Calculated properties

full-Heusler SnNbNi$_2$(100) slab, a half-occupied layer of Ni termination above NbSn by r²SCAN -> workfunction 4.67 eV
In$_3$Pu(110) slab in Pm$\bar{3}$m, a half-occupied layer of In termination above PuIn by r²SCAN -> workfunction 3.74 eV
GaPdRuSc(111) slab in F$\bar{4}$3m, Pd termination above Ga by r²SCAN -> workfunction 4.52 eV
LaPtGa2Ge in I4mm, (101) surface, ending in half a plane of La over Ga by r²SCAN -> workfunction 3.02 eV
Sr2Mn3As2O2 in I4/mmm, (114) surface, ending in SrAs over Mn2O2 by r²SCAN -> workfunction 2.85 eV
Ti2MnCoRh2Ga2 in P-4m2, (101) surface, ending in MnCo over 2 Ga by r²SCAN -> workfunction 3.36 eV
Co$_2$YSi(001) slab in Cmcm, Co2YSi termination above Co2YSi by r²SCAN -> workfunction 3.80 eV
Ti$_5$N$_2$(100) slab in C2/c, Ti termination above Ti and N by r²SCAN -> workfunction 3.58 eV
NiNb$_4$Si(100) slab in P4/mcc, Ni termination above Nb by r²SCAN -> workfunction 4.25 eV
PdFeNi$_2$O$_6$(01$\bar{1}$2) slab in R3, 2 O termination above NiFe by r²SCAN -> workfunction 5.74 eV
iron(II,III) oxide(110) slab in Imma, Fe termination above Fe$_2$O$_4$ by r²SCAN -> workfunction 3.72 eV; vs observed: Fe3O4 (magnetite, Fd-3m): work function = 5.2 eV (approximate value)
MnAl in Pmma, (100) surface, ending in MnAl over MnAl by r²SCAN -> workfunction 4.69 eV
Cr$_5$Ge$_3$(101) slab in I4/mcm, Cr termination above Ge by r²SCAN -> workfunction 4.35 eV
Ni$_3$Hf$_2$Si$_4$(001) slab in Cmce, Ni termination above Si by r²SCAN -> workfunction 4.35 eV
BaSb3 in C2/m, (100) surface, ending in Sb over 2 Sb by r²SCAN+rVV10 -> workfunction 3.98 eV
ε-ditungsten carbide(10$\bar{1}$0) slab, a half-occupied layer of W$_2$C termination above W$_2$C by r²SCAN -> workfunction 4.23 eV; vs observed: W2C (phase not stated): work function = 3.8 eV
Cu$_4$Hf$_3$Si$_2$(11$\bar{2}$1) slab in P$\bar{6}$2m, 2 Si termination above 2 Hf by r²SCAN -> workfunction 4.41 eV
BiSc$_2$Se(10$\bar{1}$4) slab in R$\bar{3}$m, Sc termination above BiSe by r²SCAN -> workfunction 3.54 eV
Ti$_3$S$_4$(30$\bar{3}$1) slab in P6$_3$/m, S (out of TiS$_2$) termination above TiS (out of TiS$_2$) and S by r²SCAN -> workfunction 4.30 eV
Er5Au2Sb in I4/mcm, (110) surface, ending in 2 Er over Au by r²SCAN -> workfunction 3.14 eV
In$_2$PdYb(001) slab in Cmcm, In termination above YbPd by r²SCAN -> workfunction 4.15 eV
PtMg$_3$(10$\bar{1}$0) slab in P6$_3$/mmc, a half-occupied layer of Mg termination above Mg$_2$Pt by r²SCAN -> workfunction 3.37 eV
Mo$_3$W$_8$Ta(20$\bar{1}$) slab in C2/m, a half-occupied layer of W termination above Mo and Ta by r²SCAN -> workfunction 3.93 eV
RuMnYSi$_2$(001) slab in I$\bar{4}$m2, Si termination above MnRu by r²SCAN -> workfunction 4.84 eV